P on Ir's site in fcc Ir in Fm-3m was studied in DFT (PBEsol) (remark: this method missed its lab check), where its lowest eigenvalue of the elastic dipole tensor (positive for lattice expansion) equals -2.0 eV, its P2, elastic dipole tensor eigenvalue with P1 ≤ P2 ≤ P3 (positive for expansion) equals -2.0 eV and its maximum eigenvalue of the elastic dipole tensor Pij (positive = expansive) equals 0.1 eV.
the gas-phase reaction TiCp2Et2 → TiCp2Et + Et was studied in a collision-limit estimate on r²SCAN-D4//PBE0-D3(BJ) (remark: not checked against measurements), where its log10 of the upper limit to the high-pressure-limit rate constant (s⁻¹) at 200 °C equals 4.5, its log10 of the upper limit to the high-pressure-limit rate constant (s⁻¹) at 300 °C equals 7.3 and its log10 of the upper limit to the high-pressure-limit rate constant (s⁻¹) at 400 °C equals 9.3.
Within LAK + Boltzmann transport with a constant mean free path, skutterudite LaRu4P12 (r2SCAN-relaxed structure) (remark: the same calculation in r2SCAN missed its lab check) is found to have an ordinary Hall coefficient R0 in the weak-field limit at 295 K (negative for electron-like carriers) of 0.146 ×10⁻¹⁰ m³/C.
Within B2GP-PLYP-D3(BJ)//ωB97X-D3(BJ), gaseous Hf(MeCp)(NMe2) (name: (dimethylamido)(methylcyclopentadienyl)hafnium) (remark: not checked against measurements; a ground state's spin is unsure; spin-contaminated) is found to have a VEA of 0.24 eV and an adiabatic electron affinity Eea of 0.33 eV.
Within dielectric-dependent range-separated hybrid r²SCAN, free-standing 2H-MoTe2 monolayer with Hf at the Te site (remark: the defect holds the carrier little better than the perfect sheet does; the same atoms are lower as another defect; such values missed their lab check) is found to have a (0/−) charge transition level above the VBM of 1.70 eV, a (0/−) charge transition level below the CBM of 0.20 eV and an ε(0/-1) − E_vac of -3.70 eV.
Within r²SCAN-D4//ωB97X-D3(BJ), the gas-phase dissociation Zr(SiH3)(OMe)3 → Zr(OMe)3 + SiH3 (remark: not checked against measurements) is found to have a bond dissociation energy at 0 K of 2.48 eV.
the aqueous cleavage of the Si-O bond of Si(OH)F2-OSi(OH)3 (a cluster model of SiO2) by HF (3 further explicit waters, etchant at 1 mol/L, associative path) was studied in ωB97M-V/C-PCM//B3LYP-D4 (remark: this method missed its lab check), where its activation free energy at 25 °C (largest rise from the reactants or any earlier minimum) equals 34.8 kJ mol⁻¹ and its log10 k (Eyring, per bond, k in s⁻¹, 25 °C, 1 M etchant) equals 6.7.
Al-site Ge (Ge_{Al}) in monoclinic GaAl7N8 in Cm, No. 8 (atomically ordered alloy, substitution at the 4b Wyckoff site, 4 neighbouring N atoms, average site–N distance 1.89 Å) was studied in DFT (r2SCAN), where its unpaired electron number in the q = +1 state equals 0.0, its unpaired electron number in the q = 0 state equals 1 and its unpaired electron number in the q = -1 state equals 0.0.
the rupture of the Si–N linkage of Si(NH2)(OH)2–NHSiH3 (a molecular model of silicon nitride) by HF and H3O⁺ acting together in water (with 3 extra water molecules treated explicitly, 1 mol L⁻¹ preassembled etchant, via an associative pathway) was studied in ωB97M-V/SMD//B3LYP-D4 (remark: this method missed its lab check; no saddle was found, so a constrained structure stands in for it), where its electronic energy change from the separated reactants to transition state 3 (Si-N bond dissociation) equals -118.1 kJ mol⁻¹.
Within DD-PBE0 on HSE06 geometries, C on Si's site next to F on O's site in alpha-quartz SiO2 in P3221 (charge 0, spin 1/2, about C1 symmetry, nucleus: O with 1 C at 1.36 Å and 1 Si at 1.64 Å, 1.36 Å from the atom with the most spin) is found to have a ¹⁷O isotropic hyperfine coupling constant of -14.7 MHz, an A_dip(¹⁷O) (A∥ = A_iso + 2A_dip) of -17.1 MHz, a ¹⁷O nuclear quadrupole coupling e²Qq/h of -9.43 MHz and a Voronoi spin population of the atom of 0.086 electrons.
Within transition-state theory on RPBE with r²SCAN+rVV10's prefactor, an isolated Ru adatom on 2 ML of pseudomorphic Pd on W(110) (remark: not checked against measurements; the adatom is metastable, as it's lower once it enters or rearranges the surface; the added element's arrangement is assumed; the prefactor is assumed, and may be tenfold off) is found to have a rate constant kex(25 °C) per path for exchange with a surface atom of 18 s⁻¹, a rate constant kex(100 °C) per path for exchange with a surface atom of 3300 s⁻¹, a rate constant kex(250 °C) per path for exchange with a surface atom of 1.3e+06 s⁻¹ and a rate constant kex(400 °C) per path for exchange with a surface atom of 3.4e+07 s⁻¹.
a single N adatom on clean GaN(10-10) was studied in HSE06+D3(BJ)//r²SCAN+rVV10 (remark: not checked against measurements; the adatom is metastable, as it's lower once it enters or rearranges the surface), where its Eb of the adatom relative to the free atom (negative = bound) equals -2.197 eV.
Within LDA on r²SCAN+rVV10 geometries, a free-standing ZrO2 slab (parent phase: non-polar orthorhombic Pbcn, orientation: (101), cation layers: 8) (orientation given in the axes of a 5.0 × 5.6 × 5.2 Å cell, both faces clean) (remark: not checked against measurements; the Pbcn crystal isn't quite a minimum; the film left that phase as it relaxed, and what it became depends on the search) is found to have a surface excess energy per unit area relative to the parent crystal, averaged over both sides of 1.138 J m⁻², an E − E(bulk monoclinic P21/c) of 558.0 meV per cation and a magnitude of the vacuum potential step across the slab of 0.01 eV.
Within transition-state theory on optB88-vdW//r²SCAN+rVV10, the reaction N-H* + MoF6 → N-MoF5* + HF on amorphous Si3N4 film surface with NH2 and NH site densities of 4.3 and 4.3 nm⁻², respectively (A = 1.16 nm², P = 10 Pa) (remark: r2SCAN+rVV10 missed its lab check on sticking probabilities; a lower path may exist; its edge-sharing tetrahedra may be unusually reactive; one patch of a glass that a learned potential made; the slab has a lower form) is found to have a log10 of the site-normalized net reaction rate in s⁻¹ at 150 °C, with competing channels neglected of 4.1, a log10 of the site-normalized net reaction rate in s⁻¹ at 250 °C, with competing channels neglected of 3.3, a log10 of the site-normalized net reaction rate in s⁻¹ at 350 °C, with competing channels neglected of 2.6 and a log10 of the site-normalized net reaction rate in s⁻¹ at 450 °C, with competing channels neglected of 2.1.
(cyclopentadienyl)tris(dimethylamido)hafnium adsorbed on a full inhibitor layer of isopropanol (bound by iPrOH → C3H7O* + ½ H2; 3.8 per nm²) on clean Ru(0001) (surface cell area 1.57 nm²) was studied in transition-state theory on r²SCAN+rVV10 (remark: not checked against measurements; with estimated vibrations), where its decadic logarithm of the molecular desorption rate constant in s⁻¹ at 150 °C equals 12.5.
the gas-phase reaction TaBr5 + NH3 → TaBr4(NH2) + HBr was studied in transition-state theory on PBE0-D3(BJ) (remark: not checked against measurements; the barrier from the reactants' complex may be much higher), where its log10 of the pseudo-first-order rate constant in s⁻¹ at 100 Pa of co-reactant and 200 °C equals -0.6, its log10 of the pseudo-first-order rate constant in s⁻¹ at 100 Pa of co-reactant and 300 °C equals -0.1 and its log10 of the pseudo-first-order rate constant in s⁻¹ at 100 Pa of co-reactant and 400 °C equals 0.3.